DFT results

A (100) slab of tetragonal Ag3Pd (I4/mmm, tetragonal) (10.3 Å thick layer) was studied in LDA (remark: doubtful: it includes the strain energy of another functional's geometry), where its surface energy equals 1.45 J/m².